Computed values

r²SCAN+rVV10 gives the reaction [C2H3O2]* + CoCp2 → C5H5* + [C2H3O2]Co(C5H5)* (CoCp2 = bis(cyclopentadienyl)cobalt) at a full inhibitor layer of acetic acid (bound by AcOH → C2H3O2* + ½ H2; 6.8 per nm²), less one molecule per cell, on bare cobalt(0001) (1.47 nm² supercell) (remark: not checked against measurements) a reaction energy (from the separated reactants to the adsorbed products) of 0.22 eV.
r²SCAN+rVV10 gives the reaction MoO2Br2 → MoO2Br* + Br* (with one of the surface's O pulled off it and onto the Mo in the product's settled form) on (0001) surface of wurtzite CoO bearing 5.7 bridging OH groups per square nanometre, representing cobalt native oxide (1.40 nm² supercell) (remark: not checked against measurements; other bonds change too) a reaction energy (from the separated reactants to the adsorbed products, with the surface annealed) of -3.26 eV.
optB88-vdW//r²SCAN+rVV10 predicts that the reaction [C6H5N]H* + Mn(iPr-amd)2 → [C6H5N]Mn(iPr-amd)* + HiPr-amd (Mn(iPr-amd)2 = bis(N,N'-diisopropylacetamidinato)manganese) at a full inhibitor layer of aniline (bound by aniline → C6H6N* + ½ H2; 4.5 per nm²), less one molecule per cell, on bare TiN(100) (1.78 nm² cell) (remark: not checked against measurements) has a reaction energy (from the separated reactants to the adsorbed products) of 1.46 eV.
rev-vdW-DF2//r²SCAN+rVV10 gives the reaction [O]* + MoF6 → F* + [O]MoF5* at a full inhibitor layer of acetic acid (bound by AcOH → C2H3O* + O* + ½ H2; 3.9 per nm²) on bare Mo(110) (1.54 nm² cell) (remark: not checked against measurements; other bonds change too) a reaction energy (from the separated reactants to the adsorbed products) of -1.47 eV.
r²SCAN+rVV10 gives the reaction Ru(tmm)(CO)3 → C7H5O3Ru* + H* (by C-H scission; Ru(tmm)(CO)3 = tricarbonyl(trimethylenemethane)ruthenium) on bare tantalum(110) (1.23 nm² supercell) (remark: not checked against measurements) a reaction energy (from the separated reactants to the adsorbed products) of -9.00 eV.
rev-vdW-DF2//r²SCAN+rVV10 gives the reaction Hf(MeCp)2Me(OMe) → C14H19HfO* + H* (by C-H scission; Hf(MeCp)2Me(OMe) = methoxo(methyl)bis(methylcyclopentadienyl)hafnium) on bare platinum(111) (1.07 nm² supercell) (remark: not checked against measurements; its electronic state is in doubt) a reaction energy (from the separated reactants to the adsorbed products) of -1.81 eV.
ωB97M-V//r²SCAN+rVV10 predicts that the reaction [C6H7N]* + HfCl4 → [C6H7N]·HfCl4 at a full inhibitor layer of aniline (bound by aniline → aniline*; 3.3 per nm²) on amorphous HfO2 slab terminated by 6.7 F per nm² (1.19 nm² supercell) (remark: not checked against measurements; one patch of a glass that a learned potential made; the slab has a lower form) has a reaction energy (from the separated reactants to the adsorbed products) of -0.44 eV and a reaction energy (from the separated reactants to the separated products) of 0.91 eV.
rev-vdW-DF2//r²SCAN+rVV10 predicts that the reaction Hf(NEtMe)4 → C12H31HfN4* + H* (by C-H scission; Hf(NEtMe)4 = tetrakis(ethylmethylamido)hafnium) on clean NiAl(110) surface (0.92 nm² supercell) (remark: not checked against measurements) has a reaction energy (from the separated reactants to the adsorbed products) of -1.43 eV.
r²SCAN+rVV10 predicts that the reaction Ru(EtCp)2 → C14H17Ru* + H* (by C-H scission, on the surface's metal atoms; Ru(EtCp)2 = bis(ethylcyclopentadienyl)ruthenium) at a full inhibitor layer of (dimethylamino)trimethylsilane (bound by SiMe3(NMe2) → SiC5H14N* + ½ H2; 2.0 per nm²), less one molecule per cell, on bare tetragonal W2N(001), β-Mo2N-type (1.46 nm² supercell) (remark: not checked against measurements; its electronic state is in doubt; the slab has a lower form) has a reaction energy (from the separated reactants to the adsorbed products) of -1.94 eV.
rev-vdW-DF2//r²SCAN+rVV10 gives the reaction O-[C3H9Si]* + Y(MeCp)3 → O-Y(MeCp)2* + [C3H9Si]MeCp (Y(MeCp)3 = tris(methylcyclopentadienyl)yttrium) at a full inhibitor layer of (dimethylamino)trimethylsilane (bound by SiMe3(NMe2) + H* → SiC3H9* + C2H7N; 2.8 per nm²) on amorphous SiO2 with 4.1 OH per 100 Å² of surface (1.45 nm² supercell) (remark: not checked against measurements; a spectator ligand has slipped on or left its metal; one patch of a glass that a learned potential made; the slab has a lower form) a reaction energy (from the separated reactants to the adsorbed products) of 2.44 eV.
rev-vdW-DF2//r²SCAN+rVV10 gives the reaction O-H* + MoO2Cl2 → O-MoO2Cl* + HCl at a full inhibitor layer of butylphosphonic acid (bound by BuPO3H2 + OH* → PC4H10O3* + H2O; 1.4 per nm²), less one molecule per cell, on a-WO3 surface (4.1 OH nm⁻²) representing the native oxide of tungsten (1.46 nm² supercell) (remark: not checked against measurements; one patch of a glass that a learned potential made) a reaction energy (from the separated reactants to the adsorbed products) of -0.28 eV and a reaction energy (from the separated reactants to the separated products) of -0.12 eV.
r²SCAN+rVV10 gives the reaction O-H* + Ru(EtCp)2 → O-Ru(EtCp)* + EtCpH (Ru(EtCp)2 = bis(ethylcyclopentadienyl)ruthenium) at a full inhibitor layer of bis(dimethylamino)dimethylsilane (bound by SiMe2(NMe2)2 + H* → SiC4H12N* + C2H7N; 2.0 per nm²), less one molecule per cell, on OH-terminated a-MoO3 (4.1 OH/nm²) as a model for molybdenum native oxide (1.46 nm² supercell) (remark: not checked against measurements; one patch of a glass that a learned potential made) a reaction energy (from the separated reactants to the adsorbed products) of -0.48 eV and a reaction energy (from the separated reactants to the separated products) of 0.88 eV.
optB88-vdW//r²SCAN+rVV10 gives the reaction N-H* + Ru(EtCp)2 → N-Ru(EtCp)* + EtCpH (Ru(EtCp)2 = bis(ethylcyclopentadienyl)ruthenium) at a full inhibitor layer of 1,2-ethanedithiol (bound by ethanedithiol + NH2* → C2H5S2* + NH3; 3.4 per nm²) on amorphous Si3N4, surface groups: 4.3 NH2/nm² + 4.3 NH/nm² (1.16 nm² supercell) (remark: not checked against measurements; its edge-sharing tetrahedra may be unusually reactive; one patch of a glass that a learned potential made; the reference layer relaxed to a lower form; the slab has a lower form) a reaction energy (from the separated reactants to the adsorbed products) of 1.63 eV.
r²SCAN+rVV10 predicts that the reaction Ru(tmm)(CO)3 → Ru(CO)3* + tmm* (Ru(tmm)(CO)3 = tricarbonyl(trimethylenemethane)ruthenium) at a full inhibitor layer of 1,3-diisopropylimidazol-2-ylidene (bound by IiPr → IiPr*; 1.3 per nm²) on bare copper(111) (1.48 nm² supercell) (remark: not checked against measurements) has a reaction energy (from the separated reactants to the adsorbed products) of -0.73 eV.
r²SCAN+rVV10 gives the reaction MoCl5 → MoCl5* (between the inhibitors) at a full inhibitor layer of butanethiol (bound by BuSH → C4H9S* + ½ H2; 6.1 per nm²), less one molecule per cell, on bare tungsten(110) (1.48 nm² supercell) (remark: not checked against measurements; the inhibitors move aside, over an unknown barrier; the reference layer relaxed to a lower form) a reaction energy (from the separated reactants to the adsorbed products) of -4.31 eV.
r²SCAN+rVV10 predicts that the reaction Si-H* + SiH3Cl → Si-Cl* + SiH4 on Si0.5Ge0.5(100)-(2×1) with the dangling bond of each dimer atom saturated by one H (1.22 nm² supercell) (remark: not checked against measurements; one random arrangement of the alloy) has a reaction energy (from the separated reactants to the adsorbed products) of -0.23 eV, a reaction energy (from the separated reactants to the separated products) of -0.08 eV and a desorption energy of the gaseous product of 0.15 eV.